Computed values

r2SCAN gives Ca₂GaGeN [P2₁/m] (at a temperature of 300 K) a lattice thermal conductivity (κl) along [100] of 4.0 W m-1 K-1, a lattice thermal conductivity along the b axis of 4.5 W m-1 K-1 and a κL along c of 2.2 W m-1 K-1.